Simulation summary

tetragonal Pt5SiP (P4/mmm)
functional: HSE06
E_f: -0.5 eV/atom

4H-ZnS, +1% uniaxial deformation along [11-20]
functional: LDA
theoretical VBM–CBM gap: 1.9 eV
observed: unstrained ZnS (4H, P63mc): band gap 3.85 eV

VW2 (I4/mmm)
functional: PET-OMat-S (machine-learned potential)
lowest zone-centre optic mode frequency (negative when imaginary): 160.3 cm-1

hexagonal CaNiZn4 (P-6m2)
functional: HSE06
theoretical VBM–CBM gap: 0.0 eV

tetragonal ordered GaP0.6Sb0.4 (I-4m2)
functional: HSEsol
theoretical Eg^dir: 1.139 eV

hexagonal LiSrP (P-6m2), under biaxial strain of +2.4% in the (11-20) plane
functional: AM05
theoretical Eg^dir: 1.058 eV

rhombohedral ZnPbF6 (R-3)
functional: HSE06
remark: without LO-TO splitting
ω_max(Γ): 582 cm-1

orthorhombic ordered Sc0.625In0.375N (Immm)
functional: PET-OMAD-S (machine-learned potential)
bulk modulus B: 188 GPa